| Compound | Symmetry | Case | Functional | Remark | Result |
|---|---|---|---|---|---|
| dissociative electron ionisation of an isolated CFI3 molecule into CFI2⁺, atomic iodine and 2 outgoing electrons | - | - | CCSD(T)//ωB97X-D3(BJ) | - | thermochemical reaction threshold ΔE(0 K) 9.43 eV |
| Pt in place of one Si atom in the top plane of the Si-terminated hexagonal MoSi2(10-11) surface | - | - | r²SCAN+rVV10 on rescaled rev-vdW-DF2 geometries | the same calculation in rev-vdW-DF2 missed its lab check on pure metals | substitution energy E_sub (Pt on the Si site, elemental solid reference states) 0.62 eV; impurity segregation energy, E(this site) − E(same site type 4.5 Å deep) -0.81 eV |
| columbium | Im-3m, #229 | N_i | RPBE + defect scattering theory | - | Δρ0/c in the dilute limit 4.73 μΩ cm per at.% |
| alpha-quartz silicon(IV) oxide | P3221, #154 | N_O–Ga_Si, charge -1, C1 symmetry, local vibrational mode: the only one, mainly a stretch of Si-N, in a phonon gap | r2SCAN | its lab check passed, but had no case like this | ν_harm(¹⁵N) − ν_harm(¹⁴N) for isotopic substitution of the defect N -21.8 1/cm; harmonic frequency shift on substituting ³⁰Si for ²⁸Si at a neighboring site 1.69 Å from the defect N atom -8.5 1/cm |